DFT results

| Formula | Symmetry | Case | Functional | Remark | Result |
|---|---|---|---|---|---|
| gas-phase ion-pair formation e⁻ + InMe(NiPr2) → In(NiPr2)⁺ + CH3⁻ + e⁻ | - | - | r²SCAN-D4//ωB97X-D3(BJ) | not checked against measurements | thermochemical threshold energy at 0 K 7.34 eV |
| TiSi2 | Cmcm | interstitial H, another low site, H next to 2 Si and 3 Ti, 1.77 Å from the nearest ideal Si site | r2SCAN | - | shortest H-Si distance 1.86 Å; shortest H-Ti distance 1.94 Å |
| a-In–Ga–Zn–O with cation ratio In:Ga:Zn = 1:1:2 | - | Zn atom (bonded to 4 O and 1 H; to 4 O without the defect; 2.09 Å from the defect) at interstitial H (charge -1; as H on metal; nearest metals Ga at 1.6 Å, Zn at 2.1 Å, Zn at 3.0 Å, In at 3.2 Å and Zn at 3.3 Å) | r2SCAN | such values missed their lab check; a learned potential made the glass; usually not the lowest form at this charge; includes a lasting rearrangement of the glass | quadrupole coupling C_Q of ⁶⁷Zn -23.2 MHz; field-gradient asymmetry η 0.71 |
| electron-attachment-induced cleavage of vapor-phase RhBr2 into neutral RhBr and the atomic bromine anion | - | - | B2GP-PLYP-D3(BJ)//ωB97X-D3(BJ) | not checked against measurements | thermochemical threshold energy at 0 K -0.81 eV |
| one Rh atom on free-standing graphene with a divacancy rebuilt as three pentagons and three heptagons | - | - | RPBE on r²SCAN+rVV10 geometries | the same calculation in r2SCAN+rVV10 missed its lab check | binding energy (at its deepest site, against the free atom, positive if bound) 2.34 eV; energy relative to the free atom (at the transition state for passing through) 1.33 eV; energy relative to an adatom on the pristine sheet (at its deepest site) -1.43 eV; energy relative to an adatom on the pristine sheet (at the transition state for passing through) 2.23 eV |
| gaseous VBr4 | - | name: vanadium tetrabromide | PBE0-D3(BJ)//ωB97X-D3(BJ) | not checked against measurements | vertical electron affinity 3.61 eV; adiabatic electron affinity 4.04 eV; anion vertical detachment energy 4.32 eV |
| Si3N4 on (111)-oriented Si | - | Si atom (bonded to 4 N at 1.69 to 1.76 Å; 5.3 Å into the amorphous Si3N4 from the interface) in a stack | HSE06 ΔSCF | atoms' shifts narrowly missed their lab check; one small model of the interface; the frozen core made Si's shifts 12% too large in test molecules; includes this model's interface dipole | core-level Si 2p binding-energy shift (relative to the mean line inside the Si) 2.25 eV |
| hydroxylated anatase TiO2(001) surface (4.7 terminal OH/nm²) | - | N atom (bonded to 2 C and Si, and to Ti of the surface) of intact adsorbed SiMe3(NMe2), adsorbed at a surface density of 0.78 × 10¹⁴ per cm² | HSE06 ΔSCF on r²SCAN+rVV10 geometries | not checked against measurements; the real surface's full reconstruction is left out; at best metastable, as a reacted form is lower | core-level N 1s binding-energy shift (relative to N bonded to 2 C and Si in gaseous SiMe3(NMe2)) 0.45 eV |
| 3C-SiC | F-43m | Pt on C's site | DD-RSH-CAM | spin-orbit coupling matters here, and is left out; less sure for a partly filled d or f shell; a charge may not be stable | transition level above valence band (+2/+1) 1.97 eV; transition level below conduction band (+2/+1) 0.48 eV; transition level above valence band (+1/0) 2.16 eV; transition level below conduction band (+1/0) 0.29 eV |
| reaction Rh(hfac)(CO)2(g) + 1/2 Si2H6(g) → Rh(s) + SiH3OC(CF3)(CHC(CF3)(O))(g) + 2 CO(g) | - | hfac: hexafluoroacetylacetonate | r²SCAN+rVV10//rev-vdW-DF2 | this method missed its lab check, putting depositions too far uphill | electronic reaction energy 0.97 eV; reaction free energy with each gas at 1 bar (200 °C) -0.19 eV; reaction free energy with each gas at 1 bar (300 °C) -0.42 eV; reaction free energy with each gas at 1 bar (400 °C) -0.64 eV |
| a-In–Ga–Zn–O with cation ratio In:Ga:Zn = 3:1:1 | - | Zn atom (bonded to 4 O at 1.88 to 2.10 Å), defect-free quenched configuration #3 | r²SCAN with semicore states | such values missed their lab check; a learned potential made the glass; the sign means little, as η is near 1 | quadrupole coupling C_Q of ⁶⁷Zn 24.1 MHz |
| (3-aminopropyl)triethoxysilane adsorbed on bare Mo(110) | - | associative (non-dissociative) adsorption at 0.65 nm⁻² | r²SCAN+rVV10 | - | net Bader charge on the adsorbate -0.28 e; work function change on adsorption -1.78 eV |
| t-Hf0.5Zr0.5O2 (001) slab in vacuum (P42/nmc, 2 cation layers) | - | indexed on a 3.6 × 3.6 × 5.2 Å cell, Hf and Zr in alternate planes, in-plane lattice relaxed, with areas as cut, bare, held to its symmetry | one-shot HSE06 on r²SCAN+rVV10 orbitals and geometries | not checked against measurements | energy of the crystal that it was cut from relative to the bulk monoclinic (P21/c) phase 125.5 meV per cation |
| amorphous SiO2 with 4.1×10¹⁴ OH/cm² | - | reaction O-H* + HfCp(NMe2)3 → O-Hf(C5H5)(NMe2)2* + HNMe2 (HfCp(NMe2)3 = (cyclopentadienyl)tris(dimethylamido)hafnium) at a full inhibitor layer of 1,3-dimethylimidazol-2-ylidene (bound by IMe + H* → C5H9N2*; 0.7 per nm²), 1.45 nm² surface unit cell | r²SCAN+rVV10 | not checked against measurements; one patch of a glass that a learned potential made; the separated products may be too high; the slab has a lower form | reaction energy (from the separated reactants to the separated products) -1.67 eV |
| cassiterite (stannic oxide) | - | Ti at the Sn position, charge state 0 | r2SCAN | such values missed their lab check, which had only other elements | initial-state Sn 3d binding-energy shift from the perfect crystal (mean over 2 atoms 3.2 Å from the defect's centre) 0.07 eV; initial-state Sn 3d binding-energy shift from the perfect crystal (mean over 3 atoms 3.7 Å from the defect's centre) 0.00 eV |
| electron-induced cleavage of a free SnH2(CO) molecule into neutral SnH2, the CO⁺ fragment ion and 2 outgoing electrons | - | - | B2GP-PLYP-D3(BJ)//ωB97X-D3(BJ) | not checked against measurements | thermochemical threshold energy at 0 K 14.47 eV |
| elemental silicon | - | Ti at an interstitial site, defect density 1e20 cm-3, +1 charge state, 3 unpaired spins, electron-phonon scattering not included | r²SCAN + T-matrix and Boltzmann transport | this method missed its lab check on dopants that give free carriers; leaves out scattering by the defect's spin or reorientation | lattice thermal conductivity at 300 K (free paths limited by boundaries to 20 nm) 13.4 W/(m K); lattice thermal conductivity at 300 K (free paths limited by boundaries to 100 nm) 27.1 W/(m K); lattice thermal conductivity at 300 K (free paths limited by boundaries to 1000 nm) 48.8 W/(m K) |
| initially bare amorphous HfO2 surface after substitution of 2 F for each of 2.5 O atoms per nm² | - | surface unit cell of 1.20 nm² | r²SCAN+rVV10 | a rebuilt layer, which a real surface needn't reach; one patch of a glass that a learned potential made | mean Bader charge (added F bonded to 2 Hf) -0.77 e; mean F-Hf bond length (added F bonded to 2 Hf) 2.172 Å |
| formation of cyclo[C(CHCH2)CHCHCHCH]* and H* from cyclo[C(CHCH3)CHCHCHCH]* on the Si termination of IrSi(011) (lattice constants b < a < c) | - | - | harmonic transition-state theory on rev-vdW-DF2 | this method missed its lab check on barriers | log10 of the forward rate constant in s⁻¹ (200 °C) 1.8; log10 of the forward rate constant in s⁻¹ (300 °C) 3.7; log10 of the forward rate constant in s⁻¹ (400 °C) 5.1; log10 of the backward rate constant in s⁻¹ (300 °C, per site at unit coverages) 5.7; log10 of the reaction probability per collision from the gas (300 °C) 0.0 |
| La dopant on the Hf site at the 180° (010) domain wall in orthorhombic Pca2_1 HfO2 | - | locally Pbca wall with tetragonal-mode reversal but no polar-layer shift, moving with O going through the metal plane, one q = -1 defect per 53 Å² of wall, located at (0, 0, 0) in the non-polar parent cell | LDA on r²SCAN+rVV10 geometries | not checked against measurements | barrier for the same area of wall without the defect 0.840 eV |
| the aqueous equilibrium [Cu(H2O)6]²⁺ + NO2⁻ ⇌ [Cu(NO2)(H2O)5]⁺ + H2O | - | ligand, in any protonation state: nitrite | PBE0-D3(BJ)/SMD//B3LYP-D4 with no outer waters | the same calculation in ωB97M-V/SMD missed its lab check; the method's mean absolute error on like measurements is 8.8 log units | log10 of the binding constant at 25 °C 7.6 |
| Ag_Nb in NbSi2(10-12) (Si-terminated, site depth 1.2 Å) | - | - | r²SCAN+rVV10 on rescaled rev-vdW-DF2 geometries | the same calculation in rev-vdW-DF2 missed its lab check on pure metals | substitution energy (Ag taken from solid Ag, Nb returned to solid Nb) 2.22 eV; segregation energy (from the like site 4.1 Å deep, negative if this site is favored) -1.66 eV |
| HF-assisted hydrolysis of the Si-F bond of SiH2(SiH3)-F (cluster model of halogen-etched Si) in water | - | associative pathway, 3 additional explicit waters, etchant concentration 1 mol/L | ωB97M-V/SMD//B3LYP-D4 | this method missed its lab check; no saddle was found, so a constrained structure stands in for it | electronic energy of the first transition state relative to the separated reactants (Si-O forms) -12.6 kJ/mol |
| a-InGaZnO (In:Ga:Zn = 2:1:2) with one O atom replaced by N | - | oxygen site, original nearest neighbors: Ga 1.90 Å, Zn 2.05 Å, Zn 2.05 Å, Zn 2.05 Å | r2SCAN | a learned potential made the glass; not checked against measurements, and a related check on crystals missed; one site in one model | transition level above valence band (+1/-1) 1.21 eV |
| InAs (F-43m) with a substitutional boron concentration of 1.1×10²¹ cm⁻³ (6.25% of the indium sublattice) | - | neutral dopants in a periodic supercell, lattice constants fixed at the undoped r2SCAN+rVV10 values, without SOC | TASK on r²SCAN geometries | not checked against measurements | band velocity relative to the undoped band's (corrected for the array's band folding, conduction band, at the level that one electron per dopant would reach) 0.95; spectral weight kept by the unfolded band (conduction band, at the level that one electron per dopant would reach) 83 %; share of the band on B (conduction band, at the level that one electron per dopant would reach) 4.8 %; share of the band on the replaced atom before doping (conduction band, at the level that one electron per dopant would reach) 3.2 % |
| bare Cu(111) | - | reaction HfI4 → HfI3* + I* at a full inhibitor layer of ethanol (bound by EtOH → C2H5O* + ½ H2; 4.7 per nm²), 1.48 nm² cell, gas at 10 Pa | transition-state theory on rev-vdW-DF2//r²SCAN+rVV10 | not checked against measurements; a product has no bond to the surface, and might desorb; from a constrained structure, not a true saddle; includes a rearrangement of the surface; the inhibitors move aside, over an unknown barrier; with estimated vibrations | log10 of the reverse rate constant in s⁻¹ (250 °C) 2.2 |
| one added water molecule (whole or as two hydroxyls) in amorphous Ga-Zn oxide (Ga:Zn = 1:2) | - | at a site beside a void where it rests at charge 0 as two hydroxyls, with O bonded to Ga at 1.90 Å, Zn at 2.02 Å, Zn at 2.43 Å, and O bonded to Zn at 1.96 Å, Zn at 1.97 Å, Fermi level at the conduction band minimum, against water vapour | DD-PBE0 | a learned potential made the glass; not checked against measurements, and a related check on crystals missed; without dispersion; one site in one model | formation energy (charge 0) -0.60 eV |
| BiScO3 (ilmenite type) | - | stress σ = 0 | PBEsol | not checked against measurements; the ilmenite-type cell's phonons weren't tested | energy relative to the perovskite phase 327.0 meV per formula unit |
| peroxide-type STH defect (q = +2) in a-InGaZnO (In/Ga/Zn = 4/2/3) | - | localized within a few Å of an O site at the valence band maximum, originally coordinated by one Zn (1.91 Å) and two In (2.11, 2.12 Å) | r2SCAN | a learned potential made the glass; not checked against measurements, and a related check on crystals missed; one site in one model; the holes would rather be in the valence band | transition level below conduction band (+2/0) 1.27 eV; transition level above valence band (+2/0) -0.15 eV |
| Ru(0001) with one hcp-bound O atom per four top-layer Ru atoms (2×2 periodicity) | - | surface O atom (bonded to Ru, and to C of the adsorbate; 1.0 Å above the adsorbate-free surface's top heavy atom) beside reacted hexafluorobutadiene (split into F (on Ru) and C4F5 (on O and Ru)), adsorbed at a surface density of 0.99 × 10¹⁴ per cm² | r²SCAN on r²SCAN+rVV10 geometries | other products may be lower | Bader charge of O (ground state) -1.16 e; Bader charge of O (with the core hole, counting its charge) -0.73 e |
| tetragonal ZrO2 (P42/nmc) in which strontium takes 6.25% of the metal sites by successively filling neighboring metal planes normal to the polar phase's c axis and is compensated by vacancies at 3.12% of the oxygen positions | - | supercell of Zr30Sr2O62, σij = 0 for all components | HSE06 | not checked against measurements; the tetragonal cell is distorted, and is tetragonal only on average | shortest edge of the pseudocubic cell 5.125 Å; middle edge of the pseudocubic cell 5.143 Å; longest edge of the pseudocubic cell 5.176 Å |
| gas-phase reaction GaMe2(OH) → GaMe2 + OH | - | - | ωB97M-V//PBE0-D3(BJ) | not checked against measurements | bond dissociation enthalpy at 298 K 453.6 kJ/mol; Gibbs energy of reaction at 298 K and 1 bar 410 kJ/mol; Gibbs energy of reaction at 500 K and 1 bar 380 kJ/mol; Gibbs energy of reaction at 700 K and 1 bar 350 kJ/mol |